First-principles data

We ran SevenNet-l3i5 (machine-learned potential) on Ge6MnNi4 (space group I-42m, #121) and found that its shear modulus (VRH average) is 28.50 GPa, its isotropic Young's modulus in the Voigt–Reuss–Hill (VRH) scheme is 78.66 GPa, its elastic stiffness constant C11 is 149.5 GPa, its elastic stiffness constant C12 is 82.34 GPa, its elastic stiffness constant C13 is 87.87 GPa and its elastic stiffness constant C33 is 169.5 GPa. We ran HSE06 on Ga5PtRu4 (space group P4/mmm, #123) (remark: doubtful: it includes the strain energy of another functional's geometry) and found that its ΔEf is -0.54 eV/atom. When copper gallium ditelluride (CuGaTe2) (space group Pm, #6) (+0.8% biaxial strain in the (001) plane) is calculated with r2SCAN+D3(BJ), the maximum distance from Ga to its first-shell neighbors is 2.713 Å and the (001) out-of-plane strain is -0.993 %. When Ag2Au5Fe (space group I4/mmm, #139) is calculated with LDA, the ΔEf is 0.06 eV/atom.